## adsorbed CF₃COOH on bare Cu(111), molecular adsorption, coverage 1.14 nm⁻²
r2SCAN+rVV10 results
shortest bond from adsorbate O to surface Cu: 2.12 Å
largest change in O-H bond length on adsorption: 0.033 Å
largest change in C-O bond length on adsorption: -0.032 Å
largest change in C-F bond length on adsorption: -0.004 Å